Relaxed structures from a DFT study of Ca on La's site next to a vacancy of O in LaAlO3 (R-3c)

They can include metastable forms and reference structures, such as a clean host or a free molecule. Learned potentials proposed many of the starting structures, and made any amorphous part.

A periodic cell (Al32CaLa31O95, charge +1), relaxed in HSE06:
159
Lattice="0 0 -13.0697 0 -12.3752 4.3566 -10.7172 6.1876 4.3566" pbc="T T T"
O -1.369 -0.613 -11.912
O -0.178 -4.666 -9.781
La -2.679 -4.625 -9.805
O -1.262 -2.188 -9.792
La -5.348 -0.01 -9.755
O -2.865 -0.007 -9.796
Al -0.007 -3.102 -8.705
Al -2.679 1.545 -8.711
O -1.431 -8.648 -7.609
O -4.115 -8.319 -7.611
La -5.362 -6.173 -7.617
O -2.504 -6.177 -7.642
La -0.004 -6.18 -7.623
O -4.1 -3.999 -7.638
O -1.429 -3.716 -7.627
La -2.672 -1.56 -7.624
O -5.177 -1.538 -7.636
O -6.782 0.623 -7.621
O -1.441 0.619 -7.607
O -9.469 0.946 -7.614
O -4.114 0.935 -7.626
O -7.849 3.095 -7.643
O -9.447 5.272 -7.622
La -2.613 -10.832 -7.55
Al -2.669 -4.639 -6.541
Al -5.356 -0.001 -6.536
O -3.922 -9.912 -5.467
O -6.622 -5.276 -5.452
O -1.225 -5.271 -5.468
O -2.828 -3.092 -5.457
O -9.291 -0.638 -5.455
O -3.917 -0.614 -5.453
La -2.675 1.534 -5.492
La -8.05 1.551 -5.451
O -1.246 -10.219 -5.445
La -8.045 -7.721 -5.434
O -5.535 -7.748 -5.429
La -2.676 -7.722 -5.439
O -0.157 -7.74 -5.438
O -3.931 -5.563 -5.446
La -10.685 -3.091 -5.424
O -8.21 -3.103 -5.437
La -5.348 -3.115 -5.448
La -0.014 -3.085 -5.441
O -6.6 -0.934 -5.441
O -1.264 -0.878 -5.376
O -5.528 1.537 -5.427
O -9.288 3.718 -5.437
La -10.703 6.168 -5.442
Al -5.363 -6.195 -4.351
Al -8.043 -1.551 -4.358
Al -2.698 -1.553 -4.315
Al -5.368 3.084 -4.342
La -5.363 -9.274 -3.267
O -2.509 -9.286 -3.267
O -6.788 -6.809 -3.27
O -1.446 -6.797 -3.282
O -5.204 -4.654 -3.264
O -10.547 -4.625 -3.284
La -8.033 -4.648 -3.267
La -2.686 -4.622 -3.257
O -1.435 -2.47 -3.259
O -9.471 -2.163 -3.269
O -4.146 -2.218 -3.342
La -5.388 -0.059 -3.34
O -7.874 0.008 -3.278
O -6.816 2.496 -3.285
O -4.117 -7.125 -3.244
O -6.8 -2.461 -3.246
La -0.011 -0.039 -3.242
O -9.478 2.172 -3.245
O -10.566 4.643 -3.248
O -2.631 -0.014 -3.117
O -4.157 2.092 -3.133
Al -0.002 -12.367 -2.162
Al -8.028 -7.734 -2.183
Al -2.674 -7.736 -2.175
Al -10.711 -3.091 -2.175
Al -5.329 -3.079 -2.181
Al -0.018 -3.086 -2.167
Al -8.023 1.55 -2.185
O -0.175 -10.82 -1.093
O -6.594 -8.36 -1.107
O -1.232 -8.347 -1.112
O -8.191 -6.182 -1.085
La -5.365 -6.174 -1.099
O -2.855 -6.201 -1.072
La 0 -6.186 -1.088
O -6.592 -3.974 -1.07
O -1.24 -4.035 -1.085
O -9.28 -3.721 -1.099
O -3.923 -3.719 -1.103
Ca -2.589 -1.702 -1.088
La -8.055 -1.573 -1.11
O -0.172 -1.553 -1.077
O -5.467 -1.458 -1.126
O -9.229 0.608 -1.062
O -6.465 0.926 -1.147
O -8.189 3.08 -1.072
O -3.902 -8.7 -1.04
Al -8.029 -4.631 0.007
Al -2.676 -4.621 -0.01
Al -10.713 -0.003 0.004
Al -0.027 -0.017 0.004
Al -8.046 4.646 0.006
Al -5.487 -0.057 0.095
O -4.036 -0.826 0.946
O -5.092 1.551 0.957
O -1.422 -9.87 1.055
La -8.049 -7.724 1.083
O -5.186 -7.735 1.085
La -2.685 -7.673 1.066
O -6.778 -5.556 1.088
O -1.434 -5.558 1.103
O -9.462 -5.263 1.092
O -4.103 -5.259 1.086
La -10.712 -3.093 1.095
O -7.855 -3.083 1.085
La -5.319 -3.104 1.066
O -2.504 -3.088 1.086
La -0.013 -3.08 1.081
O -9.483 -0.928 1.112
O -6.821 -0.611 1.118
O -10.548 1.555 1.08
La -8.089 1.583 1.114
O -6.787 3.716 1.097
O -9.473 4.016 1.088
Al -2.566 -10.746 2.084
Al -2.665 -1.534 2.139
Al -5.359 -6.178 2.174
Al 0 -6.193 2.175
Al -8.05 -1.556 2.193
O -1.267 -7.171 3.247
O -3.927 -6.836 3.248
O -3.961 -2.437 3.207
O -6.586 2.125 3.224
O -9.274 2.469 3.249
O -1.358 -11.46 3.303
O -2.926 -9.406 3.325
La -5.399 -9.211 3.268
O -6.623 -7.086 3.271
O -9.297 -6.819 3.271
La -8.034 -4.646 3.268
O -5.518 -4.637 3.262
O -9.276 -2.491 3.271
O -6.613 -2.162 3.268
O -8.228 -0.011 3.289
Al -10.703 -3.087 4.343
Al -5.364 -3.088 4.342
Al -2.69 -7.746 4.365
Al -8.039 1.542 4.354
O -6.791 -3.719 5.438
La -8.041 -1.55 5.441
O -10.533 -1.535 5.427
O -7.877 -6.191 5.451
O -9.481 -4.022 5.455
Al -5.344 -9.277 6.521
Al -8.051 -4.643 6.529
O -9.333 -5.558 7.613

A periodic cell (Al32CaLa31O95, net moment 1 μB), relaxed in HSE06:
159
Lattice="0 0 -13.0697 0 -12.3752 4.3566 -10.7172 6.1876 4.3566" pbc="T T T"
O -1.422 -0.615 -11.965
La -2.657 -4.641 -9.802
O -0.178 -4.64 -9.803
O -1.268 -2.166 -9.784
O -2.887 -0.016 -9.793
Al -2.684 -7.729 -8.71
Al -5.356 -3.015 -8.66
Al -8.037 1.539 -8.71
Al -2.68 1.548 -8.711
O -4.119 -4.057 -7.694
La -2.673 -10.828 -7.624
O -1.422 -8.668 -7.64
O -4.099 -8.351 -7.611
O -2.476 -6.192 -7.619
O -1.424 -3.71 -7.612
O -5.156 -1.535 -7.608
La -2.648 -1.533 -7.612
O -6.781 0.607 -7.637
O -1.419 0.614 -7.638
O -9.462 0.927 -7.617
O -4.101 0.939 -7.606
La -10.711 3.096 -7.626
O -7.851 3.09 -7.62
La -5.36 3.093 -7.622
O -9.456 5.264 -7.625
Al -0.003 -9.285 -6.537
Al -2.682 -4.647 -6.542
Al -5.362 0.007 -6.529
Al -8.035 4.639 -6.527
O -1.267 -10.219 -5.465
O -3.942 -5.569 -5.465
O -8.205 -3.088 -5.474
O -2.892 -3.091 -5.467
O -6.611 -0.931 -5.453
O -1.261 -0.936 -5.463
O -9.298 3.715 -5.453
O -3.942 -9.899 -5.433
O -5.555 -7.733 -5.448
La -2.678 -7.737 -5.445
O -0.187 -7.733 -5.449
O -1.262 -5.252 -5.43
O -6.618 -5.25 -5.431
La -5.371 -3.099 -5.424
O -9.298 -0.621 -5.438
O -3.937 -0.606 -5.426
La -8.044 1.547 -5.446
O -5.56 1.547 -5.446
La -2.679 1.547 -5.446
Al -5.361 -6.187 -4.36
Al -0.003 -6.185 -4.354
Al -8.035 -1.546 -4.365
Al -2.681 -1.545 -4.357
Al -10.715 3.095 -4.354
Al -5.362 3.087 -4.363
O -2.481 -9.278 -3.272
O -4.103 -7.117 -3.28
O -6.78 -6.8 -3.253
O -10.533 -4.641 -3.267
La -8.045 -4.641 -3.268
O -5.166 -4.641 -3.267
La -2.676 -4.641 -3.268
O -6.78 -2.483 -3.283
O -1.428 -2.487 -3.286
O -9.456 -2.172 -3.267
O -4.103 -2.166 -3.256
La -10.711 -0.003 -3.265
O -7.851 0.002 -3.271
La -5.36 0 -3.27
O -2.481 -0.005 -3.261
O -9.462 2.165 -3.275
O -4.101 2.154 -3.286
O -6.781 2.486 -3.256
O -10.53 4.642 -3.265
O -1.428 -6.795 -3.249
Al -2.681 -7.737 -2.178
Al -5.361 -3.095 -2.175
Al -0.003 -3.097 -2.181
Al -2.68 1.546 -2.181
Al -8.037 1.554 -2.182
O -0.21 -10.828 -1.09
O -3.937 -8.675 -1.109
O -6.611 -8.35 -1.082
O -1.261 -8.345 -1.072
La -10.709 -6.182 -1.083
O -8.205 -6.192 -1.062
La -5.371 -6.183 -1.111
O -2.892 -6.19 -1.069
O -6.618 -4.031 -1.103
O -1.262 -4.029 -1.105
O -9.301 -3.72 -1.087
O -3.943 -3.712 -1.069
La -8.05 -1.55 -1.085
O -5.555 -1.548 -1.088
La -2.678 -1.545 -1.09
O -0.187 -1.548 -1.087
O -9.297 0.626 -1.099
O -3.942 0.619 -1.101
O -6.62 0.932 -1.076
La -10.709 3.097 -1.084
O -8.213 3.112 -1.098
La -5.367 3.078 -1.077
Al -8.037 -4.632 0.029
Al -2.682 -4.635 0.007
Al -5.36 -0.002 0.001
O -7.861 -3.062 1.047
O -1.419 -9.897 1.103
La -8.053 -7.704 1.112
O -5.156 -7.747 1.074
La -2.648 -7.749 1.077
O -1.424 -5.573 1.076
O -6.75 -5.527 1.132
O -9.463 -5.26 1.091
La -10.695 -3.104 1.105
La -5.389 -3.082 1.077
O -2.476 -3.09 1.085
O -9.464 -0.92 1.082
O -4.099 -0.932 1.076
O -6.777 -0.613 1.109
O -10.53 1.546 1.09
La -8.042 1.547 1.089
O -5.167 1.546 1.09
O -6.777 3.706 1.069
O -9.464 4.013 1.095
O -4.119 -5.225 1.158
Al -5.356 -6.267 2.124
Al -10.699 -6.177 2.188
Al -8.041 -1.575 2.181
Al -2.683 -1.553 2.175
Al -5.36 3.096 2.177
O -1.268 -7.115 3.249
O -3.967 -2.526 3.237
O -1.267 -11.437 3.287
O -2.887 -9.264 3.257
O -6.586 -7.081 3.273
O -9.295 -6.798 3.282
O -3.967 -6.755 3.298
Ca -8.139 -4.641 3.267
O -9.295 -2.483 3.253
O -6.586 -2.2 3.262
La -10.709 -0.004 3.262
O -8.213 -0.018 3.275
La -5.367 0.015 3.255
O -6.62 2.162 3.254
O -9.297 2.468 3.277
La -8.05 4.643 3.263
Al -10.699 -3.105 4.347
Al -0.003 -12.372 4.358
Al -8.041 -7.707 4.353
La -10.695 -6.178 5.43
O -9.463 -4.023 5.443
O -6.75 -3.756 5.402
La -8.052 -1.578 5.423
O -10.53 -1.549 5.444
O -7.861 -6.221 5.489
La -5.389 -6.199 5.457
Al -8.037 -4.65 6.506
Al -10.715 -0.002 6.532
O -9.301 -5.561 7.622
La -10.709 -3.1 7.618

A periodic cell (Al32CaLa31O95, charge -1), relaxed in HSE06:
159
Lattice="0 0 -13.0697 0 -12.3752 4.3566 -10.7172 6.1876 4.3566" pbc="T T T"
O -1.394 -0.605 -11.929
O -0.201 -4.641 -9.801
O -1.269 -2.161 -9.772
O -2.882 -0.003 -9.799
La -0.007 -0.002 -9.809
Al -0.001 -3.093 -8.715
Al -2.68 1.547 -8.717
O -1.415 -8.674 -7.65
O -4.098 -8.347 -7.602
La -5.354 -6.186 -7.623
O -2.48 -6.192 -7.617
O -4.093 -4.025 -7.643
O -6.774 -3.703 -7.596
O -1.413 -3.71 -7.599
La -8.034 -1.546 -7.623
O -5.158 -1.546 -7.623
La -2.676 -1.546 -7.623
O -6.774 0.61 -7.65
O -1.413 0.617 -7.646
O -9.452 0.935 -7.606
O -4.093 0.933 -7.602
O -7.828 3.094 -7.623
O -9.446 5.254 -7.648
Al -0.002 -9.28 -6.533
Al -8.038 -4.641 -6.531
Al -2.68 -4.64 -6.529
Al -5.36 0.002 -6.531
Al -0.001 0 -6.531
O -1.266 -10.219 -5.47
O -3.948 -5.571 -5.464
O -6.63 -0.934 -5.475
O -1.269 -0.932 -5.475
O -5.565 1.558 -5.459
O -9.302 3.712 -5.467
O -3.948 -9.898 -5.426
O -5.561 -7.734 -5.444
La -2.688 -7.734 -5.445
O -0.225 -7.735 -5.444
O -6.622 -5.25 -5.42
O -1.266 -5.25 -5.42
O -8.233 -3.094 -5.432
La -5.355 -3.084 -5.438
O -2.882 -3.091 -5.446
La -0.007 -3.091 -5.437
O -9.305 -0.612 -5.426
O -3.949 -0.617 -5.424
La -8.041 1.549 -5.447
La -2.683 1.541 -5.435
Al -5.359 -6.184 -4.353
Al -0.002 -6.188 -4.357
Al -8.038 -1.536 -4.354
Al -5.359 3.092 -4.356
Al -2.675 -1.543 -4.336
La -5.354 -9.282 -3.266
O -2.48 -9.276 -3.273
O -4.098 -7.121 -3.287
O -10.507 -4.639 -3.266
La -8.036 -4.631 -3.262
O -5.165 -4.636 -3.259
O -6.763 -2.452 -3.269
O -1.394 -2.487 -3.317
La -10.715 0.001 -3.263
O -7.843 0.009 -3.278
O -2.475 0.017 -3.292
O -9.452 2.163 -3.293
O -4.094 2.164 -3.288
O -10.517 4.641 -3.267
La -8.037 4.641 -3.266
O -6.773 -6.796 -3.243
O -1.415 -6.793 -3.239
La -2.674 -4.608 -3.243
O -9.45 -2.156 -3.241
O -4.092 -2.167 -3.247
La -5.332 -0.024 -3.231
La -0.021 -0.016 -3.24
O -6.774 2.486 -3.241
Al -8.038 -7.731 -2.179
Al -2.681 -7.729 -2.178
Al -5.331 -3.083 -2.168
Al -0.017 -3.079 -2.169
Al -8.041 1.542 -2.184
Al -2.679 1.525 -2.174
O -0.201 -10.828 -1.087
O -3.945 -8.666 -1.111
O -6.625 -8.34 -1.063
O -1.267 -8.348 -1.067
O -8.236 -6.178 -1.091
La -5.358 -6.176 -1.082
O -2.886 -6.184 -1.087
La -0.004 -6.186 -1.09
O -1.253 -4.051 -1.113
O -6.628 -3.998 -1.102
O -9.307 -3.703 -1.059
O -3.947 -3.696 -1.059
La -8.003 -1.546 -1.088
Ca -2.699 -1.546 -1.088
O -0.207 -1.547 -1.088
O -9.307 0.609 -1.117
O -3.947 0.602 -1.118
O -6.628 0.904 -1.075
O -8.236 3.084 -1.084
La -5.358 3.083 -1.094
Al -0.002 -9.285 0.004
Al -8.041 -4.635 0.008
Al -2.679 -4.618 -0.003
Al -5.331 -0.01 -0.009
Al -0.017 -0.014 -0.008
Al -8.038 4.639 0.003
O -1.416 -9.889 1.114
O -5.157 -7.734 1.09
La -2.678 -7.734 1.09
O -6.774 -5.578 1.065
O -1.416 -5.578 1.067
O -9.452 -5.256 1.117
O -4.094 -5.257 1.113
La -10.715 -3.094 1.087
O -7.843 -3.101 1.101
La -5.332 -3.069 1.055
O -2.475 -3.11 1.115
La -0.021 -3.077 1.064
O -9.45 -0.936 1.065
O -4.093 -0.926 1.071
O -6.763 -0.64 1.093
O -10.507 1.546 1.089
La -8.036 1.538 1.085
O -5.165 1.544 1.082
La -2.674 1.515 1.067
O -6.773 3.703 1.067
O -9.446 4.029 1.116
Al -5.359 -6.185 2.18
Al -0.002 -6.184 2.176
Al -8.038 -1.557 2.178
Al -2.676 -1.55 2.159
Al -5.359 3.091 2.177
O -6.625 -7.129 3.243
O -1.267 -7.121 3.247
O -9.305 -2.481 3.249
O -3.949 -2.476 3.247
O -6.622 2.157 3.243
O -1.253 -11.417 3.293
O -2.886 -9.285 3.268
La -0.004 -9.282 3.27
O -9.302 -6.806 3.29
O -3.945 -6.803 3.291
O -5.565 -4.652 3.284
La -8.041 -4.642 3.271
La -2.683 -4.634 3.259
O -6.63 -2.159 3.298
O -8.233 0 3.257
La -5.355 -0.009 3.262
O -9.3 2.482 3.29
La -8.048 4.641 3.268
Al -2.681 -7.739 4.358
Al -5.36 -3.095 4.355
Al -8.038 1.548 4.355
O -7.829 -6.187 5.446
O -9.452 -4.027 5.43
O -10.516 -1.546 5.446
O -9.3 -5.576 7.603

A periodic cell (Al32CaLa31O95, charge +1), relaxed in DD-r2SCAN (22.6% exact exchange):
159
Lattice="0 0 -13.0462 0 -12.3347 4.3487 -10.6821 6.1673 4.3487" pbc="T T T"
O -1.349 -0.648 -11.895
La -2.67 -4.61 -9.787
O -0.14 -4.65 -9.765
O -1.279 -2.214 -9.776
O -2.816 -0.006 -9.778
La -5.331 -0.008 -9.741
Al -0.008 -3.091 -8.69
Al -2.672 1.54 -8.694
O -1.408 -8.587 -7.598
O -4.082 -8.323 -7.594
La -5.344 -6.152 -7.602
O -2.534 -6.156 -7.628
La -0.005 -6.16 -7.61
O -4.069 -3.952 -7.622
O -1.406 -3.737 -7.612
La -2.665 -1.553 -7.61
O -5.201 -1.533 -7.623
O -6.742 0.655 -7.608
O -1.417 0.652 -7.594
O -9.419 0.906 -7.602
O -4.082 0.898 -7.612
O -7.863 3.086 -7.63
O -9.398 5.289 -7.61
La -2.607 -10.796 -7.538
Al -2.661 -4.623 -6.529
Al -5.34 0 -6.525
O -3.931 -9.912 -5.454
O -1.242 -5.286 -5.457
La -2.669 1.53 -5.479
O -1.262 -10.149 -5.434
La -8.02 -7.698 -5.426
O -5.48 -7.721 -5.42
La -2.669 -7.696 -5.428
O -0.118 -7.713 -5.429
O -3.938 -5.512 -5.436
O -6.622 -5.292 -5.441
La -10.65 -3.079 -5.415
O -8.147 -3.092 -5.427
La -5.333 -3.103 -5.438
O -2.781 -3.082 -5.446
La -0.015 -3.076 -5.432
O -6.601 -0.897 -5.433
O -1.281 -0.844 -5.371
O -9.282 -0.669 -5.444
O -3.926 -0.647 -5.443
La -8.024 1.547 -5.442
O -5.471 1.533 -5.419
O -9.278 3.739 -5.429
La -10.67 6.15 -5.433
Al -8.017 -1.545 -4.35
Al -5.347 -6.174 -4.342
Al -2.689 -1.548 -4.307
Al -5.353 3.074 -4.334
O -2.541 -9.254 -3.26
La -5.346 -9.244 -3.261
O -6.748 -6.82 -3.264
O -1.42 -6.81 -3.274
O -10.553 -4.611 -3.276
La -8.008 -4.633 -3.261
O -5.227 -4.637 -3.258
La -2.677 -4.606 -3.251
O -1.412 -2.428 -3.252
O -9.42 -2.19 -3.263
O -4.11 -2.242 -3.331
La -5.37 -0.057 -3.332
O -7.886 0.007 -3.27
O -6.777 2.455 -3.282
O -4.086 -7.068 -3.238
O -6.757 -2.419 -3.243
La -0.008 -0.039 -3.239
O -9.429 2.198 -3.24
O -10.57 4.629 -3.245
O -2.658 -0.012 -3.121
O -4.128 2.116 -3.128
Al -0.003 -12.326 -2.159
Al -8.004 -7.708 -2.18
Al -2.666 -7.711 -2.17
Al -10.677 -3.081 -2.172
Al -5.311 -3.066 -2.176
Al -0.02 -3.076 -2.163
Al -7.997 1.547 -2.183
O -0.135 -10.786 -1.089
O -6.594 -8.364 -1.105
O -1.25 -8.354 -1.107
O -8.127 -6.16 -1.083
La -5.347 -6.155 -1.096
O -2.809 -6.179 -1.07
La -0.001 -6.166 -1.087
O -1.255 -3.991 -1.084
O -6.59 -3.925 -1.068
O -9.27 -3.741 -1.098
O -3.93 -3.739 -1.101
Ca -2.584 -1.691 -1.086
La -8.032 -1.567 -1.107
O -0.136 -1.548 -1.075
O -5.403 -1.45 -1.124
O -9.218 0.639 -1.061
O -6.459 0.897 -1.145
O -8.126 3.072 -1.071
O -3.91 -8.638 -1.038
Al -8.004 -4.615 0.007
Al -2.668 -4.605 -0.01
Al -10.678 -0.002 0.005
Al -0.031 -0.018 0.003
Al -8.022 4.632 0.006
Al -5.462 -0.06 0.092
O -4.007 -0.791 0.953
O -5.112 1.548 0.956
O -1.398 -9.875 1.057
La -8.024 -7.699 1.081
O -5.209 -7.708 1.083
La -2.676 -7.651 1.067
O -6.738 -5.502 1.087
O -1.413 -5.509 1.101
O -9.414 -5.279 1.089
O -4.073 -5.274 1.084
La -10.678 -3.082 1.093
O -7.875 -3.074 1.083
La -5.304 -3.097 1.066
O -2.536 -3.077 1.081
La -0.015 -3.07 1.078
O -9.431 -0.89 1.108
O -6.777 -0.645 1.112
O -10.549 1.55 1.077
La -8.061 1.576 1.109
O -6.747 3.738 1.094
O -9.424 3.972 1.087
Al -2.559 -10.719 2.083
Al -2.657 -1.53 2.134
Al -5.342 -6.156 2.17
Al -0.002 -6.173 2.171
Al -8.025 -1.55 2.188
O -1.284 -7.115 3.241
O -3.936 -6.844 3.244
O -3.966 -2.396 3.203
O -6.585 2.152 3.217
O -9.265 2.428 3.244
O -1.38 -11.461 3.297
O -2.887 -9.376 3.319
La -5.386 -9.174 3.262
O -6.621 -7.032 3.265
O -9.287 -6.83 3.264
La -8.011 -4.627 3.262
O -5.462 -4.622 3.258
O -9.268 -2.446 3.265
O -6.612 -2.191 3.261
O -8.161 -0.01 3.28
Al -10.669 -3.077 4.336
Al -5.347 -3.077 4.335
Al -8.013 1.537 4.345
Al -2.683 -7.72 4.359
O -7.893 -6.169 5.44
O -9.428 -3.971 5.444
O -6.749 -3.739 5.43
O -10.54 -1.531 5.419
La -8.016 -1.545 5.431
Al -5.327 -9.246 6.51
Al -8.025 -4.627 6.518
O -9.326 -5.505 7.598

A periodic cell (Al32CaLa31O95, net moment 1 μB), relaxed in DD-r2SCAN (22.6% exact exchange):
159
Lattice="0 0 -13.0462 0 -12.3347 4.3487 -10.6821 6.1673 4.3487" pbc="T T T"
O -1.399 -0.644 -11.944
La -2.643 -4.625 -9.784
O -0.142 -4.625 -9.785
O -1.28 -2.19 -9.767
O -2.84 -0.017 -9.775
Al -0.002 -12.331 -8.696
Al -2.674 -7.702 -8.693
Al -8.01 1.535 -8.694
Al -2.671 1.542 -8.695
Al -5.342 -3.008 -8.645
O -4.088 -4.012 -7.677
La -2.665 -10.793 -7.61
O -1.399 -8.607 -7.625
O -4.068 -8.355 -7.599
O -2.504 -6.172 -7.604
O -1.401 -3.729 -7.599
O -5.179 -1.531 -7.596
La -2.642 -1.528 -7.599
O -6.74 0.64 -7.621
O -1.398 0.643 -7.623
O -9.412 0.892 -7.603
O -4.07 0.903 -7.594
La -10.676 3.086 -7.612
O -7.862 3.081 -7.606
La -5.342 3.083 -7.608
O -9.407 5.279 -7.61
Al -0.002 -9.255 -6.524
Al -2.673 -4.632 -6.529
Al -5.344 0.007 -6.517
Al -8.008 4.625 -6.514
O -1.279 -10.154 -5.453
O -3.946 -5.519 -5.452
O -8.141 -3.079 -5.464
O -2.845 -3.081 -5.457
O -1.273 -0.901 -5.451
O -3.946 -9.899 -5.424
O -5.499 -7.707 -5.437
La -2.668 -7.711 -5.434
O -0.149 -7.707 -5.438
O -6.613 -5.264 -5.423
O -1.275 -5.267 -5.421
La -5.351 -3.089 -5.416
O -6.608 -0.895 -5.442
O -9.285 -0.651 -5.428
O -3.942 -0.637 -5.418
La -8.014 1.542 -5.435
O -5.502 1.542 -5.436
La -2.669 1.542 -5.435
O -9.285 3.735 -5.442
Al -5.343 -6.167 -4.352
Al -8.008 -1.541 -4.356
Al -5.344 3.077 -4.354
Al -0.002 -6.165 -4.345
Al -2.671 -1.54 -4.349
Al -10.678 3.086 -4.346
O -2.511 -9.248 -3.265
O -4.072 -7.062 -3.272
O -10.534 -4.626 -3.261
La -8.018 -4.625 -3.261
O -5.186 -4.626 -3.261
La -2.667 -4.625 -3.261
O -6.74 -2.442 -3.276
O -1.405 -2.447 -3.279
O -9.407 -2.196 -3.261
O -4.072 -2.19 -3.251
La -10.676 -0.003 -3.259
O -7.862 0.002 -3.263
La -5.342 0.001 -3.263
O -2.511 -0.004 -3.256
O -9.412 2.191 -3.269
O -4.07 2.181 -3.277
O -6.74 2.443 -3.251
O -10.531 4.627 -3.259
O -6.74 -6.809 -3.247
O -1.405 -6.805 -3.244
Al -2.671 -7.711 -2.173
Al -5.343 -3.084 -2.17
Al -0.002 -3.086 -2.177
Al -8.01 1.549 -2.177
Al -2.671 1.541 -2.176
O -0.173 -10.792 -1.087
O -3.942 -8.613 -1.104
O -6.608 -8.355 -1.079
O -1.273 -8.349 -1.07
La -10.674 -6.161 -1.081
O -8.141 -6.171 -1.059
La -5.351 -6.162 -1.106
O -2.845 -6.169 -1.066
O -6.613 -3.986 -1.099
O -1.275 -3.983 -1.101
O -9.287 -3.74 -1.084
O -3.946 -3.731 -1.069
La -8.021 -1.544 -1.082
O -5.499 -1.543 -1.086
La -2.668 -1.54 -1.088
O -0.149 -1.543 -1.085
O -3.946 0.649 -1.097
O -9.283 0.657 -1.095
O -6.615 0.898 -1.074
La -10.674 3.088 -1.082
O -8.148 3.104 -1.096
La -5.349 3.068 -1.075
Al -8.01 -4.617 0.031
Al -2.673 -4.619 0.007
Al -5.342 -0.002 0.002
O -7.872 -3.055 1.049
O -1.398 -9.894 1.101
La -8.027 -7.679 1.109
O -5.179 -7.721 1.075
La -2.641 -7.723 1.077
O -6.711 -5.477 1.131
O -1.401 -5.523 1.076
O -9.413 -5.273 1.092
La -10.66 -3.093 1.103
La -5.371 -3.075 1.078
O -2.504 -3.08 1.083
O -9.414 -0.885 1.082
O -4.068 -0.897 1.076
O -6.737 -0.643 1.105
O -10.533 1.542 1.088
La -8.016 1.542 1.088
O -5.187 1.542 1.088
O -6.737 3.726 1.069
O -9.414 3.968 1.093
O -4.088 -5.239 1.154
Al -5.342 -6.243 2.123
Al -10.664 -6.156 2.184
Al -8.013 -1.571 2.178
Al -2.674 -1.548 2.171
O -1.28 -7.06 3.246
O -3.969 -2.489 3.234
O -9.282 -2.442 3.249
O -6.615 2.186 3.25
O -1.279 -11.431 3.28
O -2.84 -9.233 3.252
O -6.582 -7.023 3.269
O -9.282 -6.808 3.276
O -3.969 -6.761 3.29
Ca -8.115 -4.625 3.262
O -6.582 -2.227 3.255
La -10.674 -0.004 3.257
O -8.148 -0.019 3.27
La -5.349 0.015 3.25
O -9.283 2.428 3.271
La -8.021 4.628 3.258
Al -8.013 -7.68 4.346
Al -10.664 -3.095 4.34
La -10.66 -6.157 5.421
La -5.371 -6.176 5.446
O -9.413 -3.979 5.432
O -6.711 -3.775 5.392
La -8.027 -1.571 5.415
O -10.531 -1.544 5.435
O -7.872 -6.197 5.476
Al -5.342 -9.249 6.523
Al -8.01 -4.634 6.493
Al -10.678 -0.002 6.521
O -9.287 -5.51 7.609
La -10.674 -3.09 7.605
